DFT (PBE) run on ScInGa2O6 (R3), -0.75% biaxial strain in the (0001) plane (remark: doubtful) finished: hole mass (harmonic mean over directions) = 1.924 m_e